DFT results

r2SCAN run on cubic zinc aluminum selenide (Zn₃AlSe₄) (P4̄3m, no. 215) finished: cell volume per atom = 23.9 Å³/atom
r2SCAN run on tetragonal SrLaOs₂Ir₂Si₄ (P4mm, no. 99) finished: formation enthalpy = -0.77 eV per atom
perturbation theory (r2SCAN) run on orthorhombic barium cadmium zinc antimonide (BaCdZnSb₂) (Pnma, no. 62), temperature: 600, bands: hse06, carriers: electrons, doping: 19 finished: electronic contribution to the dielectric constant as entered in AMSET = 15.6
r2SCAN+rVV10 run on K2In2BiAs (P4mm) finished: formation enthalpy = -0.37 eV per atom
r2SCAN+U run on trigonal CuBe₄O₄F (P3m1, no. 156) finished: cell volume per atom = 7.8 Å³/atom
the Boltzmann equation for a metal (on r2SCAN's electron-phonon coupling, with PBEsol's spin-orbit correction) run on tetragonal TiBi₄ intermetallic (P4/mcc, no. 124) finished: r2SCAN electron mean free path at 300 K, including any spin-orbit correction = 2.4 nm, resistivity due to phonon scattering at 300 K, calculated with the r2SCAN functional and any correction for spin-orbit interaction = 120.69 μΩ·cm, r2SCAN resistivity of a square wire of width 8 nm at 300 K, including any spin-orbit correction = 76.3 μΩ·cm, τ_Drude (300 K, r2SCAN, SOC-corrected where applicable) = 4.7 fs, ratio of the largest to the smallest principal resistivity = 2.90, electrical resistivity due to phonon scattering at 300 K along the least resistive direction = 67.95 μΩ·cm
r2SCAN's bands fitted to HSE06's (with spin-orbit coupling) run on tetragonal beryllium zinc antimonide (BeZnSb₄) (P4₁, no. 76), temperature: 600, bands: hse06, carriers: electrons, doping: 19 finished: bandgap of the input band structure (HSE06 with SOC) = 1.07 eV
r2SCAN, with independent particles run on hexagonal rhenium ruthenium boride (ReRuB₂) (P6̄m2, no. 187) finished: film extinction coefficient at 193 nm = 1.85, index of refraction of the film at 193 nm = 2.23, thickness for OD 3 at 193 nm = 56 nm
G₀W₀@r2SCAN, with spin-orbit coupling where it matters, at 300 K run on paraelectric SBT (I4/mmm, no. 139) finished: m*_DOS (electrons, G0W0) = 1.15 m0
r2SCAN run on tetragonal sodium calcium copper hydride (NaCaCu₂H₆) (P4/mmm, no. 123) finished: minimum over directions of the phonon-limited resistivity ρ at 300 K (r2SCAN, with SOC correction if any) = 8.99 μΩ·cm
r2SCAN run on rhombohedral zirconium monoboride (R3̄m, no. 166) finished: compression modulus = 157 GPa
Boltzmann equation in the hybrid HSE06 run on triclinic Rb₂Si₄O₉ (P1̄, no. 2), temperature: 300 finished: Tr(κph)/3 at 300 K at the HSE06 level = 1.15 W/mK, lowest directional lattice thermal conductivity at 300 K from the Boltzmann transport equation with HSE06 = 0.66 W/mK, HSE06 Boltzmann-transport lattice thermal conductivity anisotropy (highest/lowest direction) at 300 K = 2.16, HSE06-BTE average phonon linewidth normalized by frequency at 300 K = 4.24 %, relative weight of the Wigner coherence term in κ_lat at 300 K (BTE with the HSE06 hybrid functional) = 30.44 %
HSE06 run on monoclinic lead hafnium titanium oxide (Pb₄Hf₃TiO₁₂) (Pc, no. 7) finished: calculated band gap = 3.89 eV
r2SCAN run on orthorhombic tantalum niobium boride (Ta₂NbB₂) (Cmmm, no. 65), (101)-oriented surface finished: work function = 4.30 eV
r2SCAN run on orthorhombic lanthanum bismuth oxide (La₂BiO₂) (Ibam, no. 72) finished: mass per unit volume = 7.20 g/cm^3, energy above the convex hull of competing phases = -105 meV/atom, cohesive energy Ec = 6.09 eV per atom
r2SCAN run on cubic TaMo₃ intermetallic (Fm3̄m, no. 225), (111)-oriented surface finished: surface energy = 3.34 J/m^2
r2SCAN run on monoclinic MnHg₂In₄Pb₂ intermetallic (P2/m, no. 10), wavelength: 633, thickness: 10 finished: CIELAB yellow-blue coordinate b* = 2, C* (CIE L*C*h) = 2, solar absorptance αs (flat surface) = 23 %, visible light transmission (VLT) at 10 nm film thickness = 20 %, photon-energy span of the hyperbolic band = 0.00 eV, polarization-dependent reflectance difference (633 nm) = 4 points
r2SCAN run on tetragonal Ti₃TcZn intermetallic (I4mm, no. 107), spin-orbit: if heavy finished: logarithmic average phonon frequency ω_log in r2SCAN, including any spin-orbit correction = 19.7 meV, intrinsic London penetration depth from r²SCAN, with any correction for spin-orbit coupling = 70 nm, ξ_clean (r²SCAN, incl. spin-orbit coupling correction, if any) = 135 nm, r2SCAN Fermi-surface spread of the superconducting gap Δk, including any spin-orbit correction = 43 %, electron–phonon coupling constant times mean square phonon energy (r2SCAN, including any spin–orbit correction) = 279 meV²
r2SCAN run on cubic Ba₂Sr₂Ga₃Al₃O₁₂Te (P23, no. 195) finished: compression modulus = 82 GPa
HSE06 run on tetragonal hafnium tin oxide (HfSnO₄) (P4̄2₁m, no. 113) finished: calculated minimum direct band gap = 4.42 eV, bandgap calculated with spin–orbit coupling (SOC) = 4.42 eV
strained cells' stresses (r2SCAN+rVV10) run on orthorhombic copper antimony ditelluride (Pnma, no. 62), temperature: 600, bands: hse06, carriers: holes, doping: 19 finished: AMSET input longitudinal modulus = 70 GPa
r2SCAN run on orthorhombic copper germanate finished: maximum atomic magnetic moment μ_max = 0.69 Bohr magnetons, magnetisation μ0M = 0.00 T, energy by which FM order is favored over the best competing order = -26 meV per magnetic atom
r2SCAN run on tetragonal zirconium indium nitride (Zr₄In₂N) (I4₁/amd, no. 141) finished: compression modulus = 123 GPa
r2SCAN run on BaMgPt2O6 (P63/mcm) finished: net magnetic moment μ = 0.00 Bohr magnetons per atom